Calculated properties

trigonal In2Se(10-11) surface [P-3m1], 8.9 Å film / rMS-RPBEl / theoretical band-gap energy: 0.00 eV
hexagonal Ta2NbVN4(11-20) surface [P-6m2], 5.8 Å film / HSE06 (remark: doubtful) / theoretical band-gap energy: 0.00 eV